Compound & Symmetry & Theory & Remark & Result \\
\hline
palladium silicide (PdSi$_{3}$) & P2$_{1}$/m, No. 11 & r2SCAN & - & calculated E$_{g}$ 0.0 eV \\
magnesium gallium nitride (Mg$_{3}$GaN$_{3}$) & Cc, No. 9 & r2SCAN & - & bulk elastic modulus 125 GPa \\
CoSn & P6/mmm & r2SCAN & - & average volume per atom 17 Å³/atom \\
NiBe3O & P-4m2 & r2SCAN & the magnetic order is undecided & magnetic moment 0.1 Bohr magnetons per atom \\
thorium iron carbide (ThFeC) & P4$_{2}$/mmc, No. 131 & r2SCAN & - & average volume per atom 17 Å³/atom \\
zinc indium nitride (Zn$_{3}$In$_{2}$N$_{4}$) & C222$_{1}$, No. 20 & r2SCAN & - & average volume per atom 13 Å³/atom \\
Cu4GeO4 & P42/n & PET-MAD, harmonic, on a structure that the potential relaxed and DFT didn't & - & MLIP-predicted lowest ω$_{opt}$(Γ) (< 0 if imaginary) 65 cm^-1; ω$_{max}$(Γ) (MLIP, no LO-TO splitting) 727 cm^-1; minimum phonon frequency over cell-doubling q-points with a machine-learned interatomic potential (negative values denote imaginary frequencies) 41 cm^-1; MLIP minimum phonon frequency ω$_{min}$ (negative if imaginary, otherwise 0) 0 cm^-1; phonon ω$_{max}$ (MLIP) 727 cm^-1; ⟨ω$_{ph}$⟩ (ML potential) 302 cm^-1 \\
barium indium aluminum silicide (BaInAlSi) & Amm2, No. 38 & r2SCAN & - & magnetic moment 0.0 Bohr magnetons per atom \\